compound & space group & method & reflectivity (450 nm) [%] & reflectivity (550 nm) [%] & reflectivity (633 nm) [%] & reflectivity (650 nm) [%] \\
\hline
GdIr$_3$B$_2$ (gadolinium iridium boride) & P6/mmm, No. 191 & r²SCAN & 45 & 47 & 50 & 51 \\
Ba2Mg12Al5 & R-3m & r²SCAN & 76 & 77 & 75 & 75 \\
Sr$_2$Pt$_4$As$_3$ (strontium platinum arsenide) & I$\bar{4}$m2, No. 119 & r²SCAN & 40 & 42 & 49 & 49 \\
Y-In-Sn compound YInSn & Cmcm, No. 63 & r²SCAN & 56 & 57 & 59 & 60 \\
Hf2IrB2 & P4/mbm & r²SCAN & 44 & 50 & 55 & 56 \\
Nb$_8$Ni$_2$PdSb$_4$ (niobium nickel palladium antimonide) & I$\bar{4}$2m, No. 121 & r²SCAN & 53 & 54 & 54 & 54 \\
Sc2CuB6 & Pbam, orthorhombic & r²SCAN & 40 & 44 & 45 & 45 \\
Ag-Zn-Al compound Ag$_2$Zn$_4$Al$_5$ & Pbam, No. 55 & r²SCAN & 82 & 81 & 86 & 86 \\
Y$_3$PtO (yttrium platinum oxide) & Cmcm, No. 63 & r²SCAN & 35 & 49 & 50 & 51 \\
Ca2Pd2In3 & C2/m & r²SCAN & 50 & 57 & 59 & 60 \\
Y-Ni-Ir-In compound Y$_3$NiIr$_2$In$_3$ & P$\bar{6}$2m, No. 189 & r²SCAN & 51 & 55 & 53 & 54 \\
Sr2Rh2Ge & Fdd2 & r²SCAN & 44 & 45 & 49 & 50 \\
Y-Pt-Sn compound YPtSn & P$\bar{6}$2m, No. 189 & r²SCAN & 44 & 49 & 53 & 55 \\
Sc6GeC2S3 & C2/m & r²SCAN & 36 & 37 & 37 & 37 \\
TaCuGa & Amm2 & r²SCAN & 48 & 51 & 58 & 58 \\
La-Mg-Pd-Sn compound LaMgPd$_4$Sn$_2$ & R$\bar{3}$m, No. 166 & r²SCAN & 37 & 42 & 61 & 65 \\
V9Mn2 & C2/m & r²SCAN & 56 & 60 & 60 & 60 \\
Pd$_3$Cu$_2$Si (palladium copper silicide) & Cmmm, No. 65 & r²SCAN & 51 & 58 & 60 & 60 \\
SrCoRuSi$_2$ (strontium cobalt ruthenium silicide) & I$\bar{4}$m2, No. 119 & r²SCAN & 38 & 42 & 43 & 42 \\
La2Pd3PtSi4 & P-4m2 & r²SCAN & 44 & 44 & 51 & 52 \\
Ca-Ir-Sn compound CaIrSn$_5$ & P4/mmm, No. 123 & r²SCAN & 62 & 59 & 60 & 61 \\
MgCu4Sn & F-43m & r²SCAN & 67 & 73 & 76 & 77 \\
Mg-Ir-Al compound Mg$_2$Ir$_2$Al & Immm, No. 71 & r²SCAN & 51 & 55 & 56 & 55 \\
ScMn$_2$Si$_2$ (scandium manganese silicide) & I4/mmm, No. 139 & r²SCAN & 50 & 49 & 52 & 53 \\